Simulation summary

Task: estimate the r²SCAN+rVV10 and r²SCAN result for FeTa2S6 (Cm, No. 8) (remark: signs depend on the cell's orientation).
Answer: piezoelectric stress coefficient (e31) 0.00 C/m², piezoelectric stress coefficient (e32) -0.01 C/m², piezoelectric stress coefficient (e33) -0.07 C/m² and piezoelectric stress coefficient (e35) 0.00 C/m²

Task: estimate the r²SCAN+U and HSE06 result for BaMnMoO6 (P312, No. 149) (remark: signs depend on the cell's orientation).
Answer: piezoelectric stress coefficient (e14) 0.21 C/m² and piezoelectric stress coefficient (e22) -0.08 C/m²

Q: What does r²SCAN+U and HSE06 give for InV3O8 (P1, No. 1) (remark: signs depend on the cell's orientation)?
A: The piezoelectric stress coefficient (e21) is 0.76 C/m², the piezoelectric stress coefficient (e22) is -0.61 C/m², the piezoelectric stress coefficient (e23) is -0.43 C/m², the piezoelectric stress coefficient (e24) is 0.24 C/m², the piezoelectric stress coefficient (e25) is 0.06 C/m² and the piezoelectric stress coefficient (e26) is -0.04 C/m².

Q: What does r2SCAN give for TlZnPO4 (P21, No. 4) (remark: signs depend on the cell's orientation)?
A: The piezoelectric stress coefficient (e14) is 0.03 C/m², the piezoelectric stress coefficient (e16) is -0.16 C/m², the piezoelectric stress coefficient (e21) is 0.23 C/m², the piezoelectric stress coefficient (e22) is 0.50 C/m², the piezoelectric stress coefficient (e23) is -0.07 C/m² and the piezoelectric stress coefficient (e25) is 0.05 C/m².

Task: estimate the r2SCAN result for CuAu-ordered In0.5Ga0.5P (P-4m2, No. 115) (remark: signs depend on the cell's orientation).
Answer: piezoelectric stress coefficient (e15) 0.06 C/m² and piezoelectric stress coefficient (e31) 0.09 C/m²

Q: What does r2SCAN give for K2LiBO3 (C2, No. 5) (remark: signs depend on the cell's orientation)?
A: The piezoelectric stress coefficient (e34) is -0.01 C/m² and the piezoelectric stress coefficient (e36) is -0.14 C/m².

Task: estimate the r2SCAN result for LaBS3 (Pna21) (remark: signs depend on the cell's orientation).
Answer: piezoelectric stress coefficient (e15) -0.33 C/m², piezoelectric stress coefficient (e24) -0.11 C/m², piezoelectric stress coefficient (e31) -0.21 C/m², piezoelectric stress coefficient (e32) -0.16 C/m² and piezoelectric stress coefficient (e33) 0.06 C/m²

Q: What does r2SCAN give for NdTa7O19 (P-6c2, No. 188) (remark: signs depend on the cell's orientation)?
A: The piezoelectric stress coefficient (e22) is 0.05 C/m².

Q: What does r2SCAN give for Be2Sn2As3P (C2, No. 5) (remark: signs depend on the cell's orientation)?
A: The piezoelectric stress coefficient (e14) is 0.04 C/m², the piezoelectric stress coefficient (e16) is -0.04 C/m², the piezoelectric stress coefficient (e21) is -0.03 C/m², the piezoelectric stress coefficient (e22) is 0.03 C/m², the piezoelectric stress coefficient (e23) is 0.10 C/m² and the piezoelectric stress coefficient (e25) is 0.04 C/m².

Task: estimate the r2SCAN result for Ba3Ga2Ge4O14 (P321) (remark: signs depend on the cell's orientation).
Answer: piezoelectric stress coefficient (e11) -0.38 C/m² and piezoelectric stress coefficient (e14) -0.03 C/m²

Task: estimate the r²SCAN+U and HSE06 result for Sr2MnGe2O7 (P-421m) (remark: signs depend on the cell's orientation).
Answer: piezoelectric stress coefficient (e14) 0.02 C/m² and piezoelectric stress coefficient (e36) -0.08 C/m²

Q: What does r2SCAN give for Cu2InAlSe2S2 (P1, No. 1) (remark: signs depend on the cell's orientation)?
A: The piezoelectric stress coefficient (e31) is 0.01 C/m², the piezoelectric stress coefficient (e32) is 0.00 C/m², the piezoelectric stress coefficient (e33) is 0.00 C/m², the piezoelectric stress coefficient (e34) is 0.01 C/m², the piezoelectric stress coefficient (e35) is 0.01 C/m² and the piezoelectric stress coefficient (e36) is -0.17 C/m².

Q: What does r2SCAN give for GaAl3As4 (P-43m) (remark: signs depend on the cell's orientation)?
A: The piezoelectric stress coefficient (e14) is -0.11 C/m².

Q: What does r²SCAN+rVV10 and r²SCAN give for TlNb2PS10 (Pc, No. 7) (remark: signs depend on the cell's orientation)?
A: The piezoelectric stress coefficient (e11) is 0.27 C/m², the piezoelectric stress coefficient (e12) is -0.05 C/m², the piezoelectric stress coefficient (e13) is 0.08 C/m², the piezoelectric stress coefficient (e15) is 0.02 C/m², the piezoelectric stress coefficient (e24) is 0.07 C/m² and the piezoelectric stress coefficient (e26) is -0.13 C/m².

Task: estimate the r²SCAN+U and HSE06 result for SrVMoO6 (P1) (remark: signs depend on the cell's orientation).
Answer: piezoelectric stress coefficient (e11) -0.08 C/m², piezoelectric stress coefficient (e12) -0.15 C/m², piezoelectric stress coefficient (e13) -0.33 C/m², piezoelectric stress coefficient (e14) -0.11 C/m², piezoelectric stress coefficient (e15) 0.13 C/m² and piezoelectric stress coefficient (e16) -0.20 C/m²

Q: What does r²SCAN+rVV10 and r²SCAN give for ordered Hg0.5Cd0.5S (Pna21, No. 33) (remark: signs depend on the cell's orientation)?
A: The piezoelectric stress coefficient (e15) is 0.31 C/m², the piezoelectric stress coefficient (e24) is 0.28 C/m², the piezoelectric stress coefficient (e31) is 0.37 C/m², the piezoelectric stress coefficient (e32) is 0.37 C/m² and the piezoelectric stress coefficient (e33) is -0.61 C/m².